The point defect Pt_{Rh} (site 1 of 3) in Sr2Rh4CuSb3 (space group C222, orthorhombic) (1 in 12) was studied in MACE-MPA-0 (machine-learned potential), where its substitution energy equals 0.01 eV.

The point defect Ti_{Zr} (14-fold site) in Zr3AlN (space group Cmcm, orthorhombic) (1 in 18) was studied in DFT-PBEsol, where its substitution energy equals 0.37 eV.

Within SevenNet-l3i5 (machine-learned potential), Fe substituting for Mo in MoN (space group P3m1) (1 in 18) is found to have a substitution energy of 0.47 eV.

Within DFT (r2SCAN), the point defect W_{Ta} in tantalum digermanide (space group P3212, trigonal) (1 in 9) is found to have a substitution energy of 1.21 eV.

Within r2SCAN+D3(BJ), the point defect Bi_{Cd} in PbCdI4 (space group C2/m, monoclinic) (1 in 6) (remark: doubtful) is found to have a substitution energy of 1.98 eV.

Within DFT (LDA), the point defect Pb_{Zn} in chalcopyrite zinc silicon diarsenide (space group I-42d, tetragonal) (1 in 10) (remark: doubtful: it includes the strain energy of another functional's geometry) is found to have a substitution energy of 2.17 eV.

Within SOGGA11, the point defect In_{Ru} in RuSn2 (space group I4/mcm, tetragonal) (1 in 8) (remark: doubtful: it includes the strain energy of another functional's geometry) is found to have a substitution energy of 0.61 eV.

The point defect Al_{Zn} (site 2 of 3) in Ba2Zn4In3Sn (space group P-4m2, tetragonal) (1 in 16) was studied in DFT-PBEsol, where its substitution energy equals -0.04 eV.